First-principles data

bare (111)-oriented copper surface, surface Cu atom (bonded to 9 Cu, and to Se of the adsorbate; 0.1 Å above the adsorbate-free surface's top heavy atom) beside intact adsorbed H2Se, at a coverage of 1.14/nm² by r²SCAN+rVV10 -> smallest bond length d(Cu–Cu) 2.54 angstrom, longest Cu-Cu bond distance 2.56 angstrom, distance from surface Cu to the bonded Se atom of the adsorbate 2.48 angstrom